Calculated properties

[DFT-r2SCAN] Cu₂HgS₃SnTe [#8], As_S (site 2 of 2), 1 in every 12 substituted: density of states within about 0.4 eV of the Fermi energy = 0.290 states/eV per atom
[DFT-HSE06] Ag₄Cu₈FO₁₅ [#1]: density of states within about 0.4 eV of the Fermi energy = 0.260 states/eV per atom